DFT results

[PBE] SrHfZn2(110) slab (P4/mmm, tetragonal), film 9.8 angstroms in thickness: surface energy = 0.7 J/m2
[PBE] VW(100) slab (Cmmm, orthorhombic), film 10.8 angstroms in thickness: surface energy = 3.5 J/m2
[PBEsol] TaNbN2(11-20) slab (P-6m2, hexagonal), film 8.9 angstroms in thickness: surface energy = 2.9 J/m2
[LDA] InGaAlN3(11-20) slab (P3m1, trigonal), film 4.9 angstroms in thickness (remark: doubtful: it includes the strain energy of another functional's geometry): surface energy = 1.9 J/m2
[PET-OMAD-S (machine-learned potential)] monoclinic InGaO3(100) slab, film 19.1 angstroms in thickness: surface energy = 0.5 J/m2
[PET-MAD-S 1.6 (machine-learned potential)] ScInN2 (P4/mmm), (110) surface, 11.4 Å film: surface energy = 1.1 J/m2
[PBE] SrCdZnAs2 (P3m1), (11-20) surface, 8.6 Å film (remark: doubtful: it includes the strain energy of another functional's geometry): surface energy = 0.5 J/m2
[PBEsol] LuYO3(11-20) slab (P3m1, trigonal), film 3.6 angstroms in thickness: surface energy = 1.4 J/m2